The (0001) surface of RuIr [P-6m2] was studied in RPA, on RPBE's structures, where its E_ads^RPA(CO) equals -1.63 eV. SmMnSi [P4/nmm] was studied in r2SCAN meta-GGA (remark: 4f levels left out), where its calculated Eg equals 0.00 eV. Within HISS, argyrodite-type Ag7AsS6 is found to have a band gap calculated with HISS of 1.92 eV and a calculated excess of the smallest direct bandgap over the fundamental bandgap at the HISS level of 0.00 eV. Within r2SCAN+rVV10, BaMn2O4 [Pbcm] is found to have a net magnetic moment μ of 0.00 Bohr magnetons per atom. Within r2SCAN+rVV10, Rb2HgO2 [I4/mmm] is found to have a formation energy of -1.19 eV per atom. Within r2SCAN+rVV10, In2V2O7 [C2/m] is found to have a net magnetic moment μ of 0.00 Bohr magnetons per atom. ordered Hg0.5Cd0.5O [C2/m] was studied in the study of doping limits (r2SCAN, against HSE06's band edges), where its n-type dopability limit below the conduction-band minimum (CBM) equals -1.10 eV and its p-type doping limit above the VBM equals -0.13 eV. Within the study of doping limits (r2SCAN+rVV10, against HSE06's band edges), Ag2ZnSnS4 [I-42m] is found to have an n-type dopability limit below the conduction-band minimum (CBM) of 0.27 eV and a p-type doping limit above the VBM of 0.08 eV.